Calculated properties

- V_N + F near the Al2O3/GaN(0001) interface, d = 1.5 Å into GaN, interface 1: Ga-polar GaN(0001)/Al2O3: DFT-HSE06 (remark: one site in one model; the defect moves or rebonds away from this site; includes a wider rearrangement of the stack; its depth differs with its charge; not checked against measurements) binding energy of F (positive for bound) referenced to the F interstitial 5.1 Å deep in GaN, E_F at the conduction-band minimum of GaN 2.34 eV